Computed values

Task: estimate the r²SCAN result for an O atom (bonded to 2 In and 2 Ga; 3.79 Å from the defect) at an O vacancy (charge +2; the missing O was bonded to 3 In; nearest metals In at 2.3 Å, In at 2.5 Å, In at 2.7 Å, In at 3.2 Å and Ga at 3.5 Å) in a-InGaZnO4 cooled at a rate of 270 × 10¹² K/s (remark: such values missed their lab check; a learned potential made the glass).
Answer: ¹⁷O QCC (C_Q) 2.81 MHz and EFG asymmetry parameter η 0.63